Calculated properties

When NbTaLi$_2$O$_6$ (C2/c) is calculated with DFT-LDA (remark: doubtful: it includes the strain energy of another functional's geometry), the total energy with respect to the C2-ordered phase is -0.459 meV atom⁻¹.

We ran HSE06@PBE on a sheet of GeSb2Se2Te2 (+2% uniaxial strain in its plane, at right angles to a shortest lattice vector, other dimensions held) and found that its calculated E$_g$^dir is 0.953 eV.